Simulation summary

At the PBEsol ΔSCF on r²SCAN geometries level, substitutional Sc on the Ga site in GaP (charge 0, atom: P with 3 Ga at 2.35 Å and 1 Sc at 2.51 Å, 2.5 Å from the defect) (remark: such values missed their lab check, which had only other elements; one k-point can split like atoms by about 0.3 eV) shows a P 2p core-electron binding energy shift (ΔCEBE) relative to the pristine lattice of -0.39 eV.